DFT results

r2SCAN meta-GGA predicts that SnSi2Ge3 [Pmn21] has a computed electronic gap between occupied and empty levels of 0.197 eV and a computed largest spacing between adjacent energy levels near the Fermi level of 0.234 eV. HSE06@PBE predicts that a neutral vacant tin site (Va_Sn) in rhombohedral cadmium metastannate (30-atom cell) has a computed electronic gap between occupied and empty levels of 0.346 eV, a net μ_spin per cell of 4 μ_B and a maximum atom-resolved spin moment of 0.470 μ_B. DFT (PBEsol) predicts that substitutional silicon on the nitrogen site (Si_N) in ScAlN2 [R-3m] (12.5% Si) has a computed electronic gap between occupied and empty levels of 0.000 eV. DFT (PBE) predicts that substitutional tin on the aluminum site (Sn_Al) (4-fold site) in CsAl3 [F222] (1 in 18) has a computed electronic gap between occupied and empty levels of 0.000 eV.